DFT results

K2HOBr(100) slab in P21/m, film thickness 19.0 Å; DFT-PBEsol; ionization potential (IP): 4.49 eV
CdSiN2 in Pna21, (010) surface, 6.7 Å film; DFT-HSE06; ionization potential (IP): 6.20 eV
Ca4GeS5, (100) film, ~9 Å thick, indexed on the ordered crystal's axes, outermost Ca replaced by Cd; AM05; ionization potential (IP): 4.85 eV
RbSb2 in C2/m, (110) surface, 8.0 Å film; mBEEF; ionization potential (IP): 3.38 eV
BaSr3S4(110) slab in P4/mmm, film thickness 15.2 Å; HISS; ionization potential (IP): 5.28 eV
PbSnTe2, (11-20) film, roughly 9 Å in thickness, corresponding to a {110} face of the cubic parent; DFT-HSE06; ionization potential (IP): 4.72 eV
CaMnF6(010) slab in C2/m, film thickness 11.4 Å; DFT (LDA); ionization potential (IP): 7.48 eV
WSiC2(11-20) slab in R3m, film thickness 6.2 Å; DFT-PBEsol; ionization potential (IP): 4.79 eV